LDA predicts that FeCoPt (C2/m) (+2% biaxial strain in the (100) plane) has a mean atomic volume of 12.4 A^3/atom.